Calculated properties

[r2SCAN+rVV10] Mn2PN3 (space group Cc): theoretical density = 4.72 g/cc, formation energy ΔE_cp relative to the most competing phases = 7 meV atom⁻¹, cohesion energy = 4.87 eV/atom